Compound, Space group, Theory, Volume-normalized absorption cross section of a small nanosphere in water (400–700 nm) [μm²/μm³], Volume-normalized absorption cross section of a small nanosphere in water (700–1350 nm) [μm²/μm³]
La2NiPt3Ge4, P-4m2, DFT (r2SCAN), 21, 6.8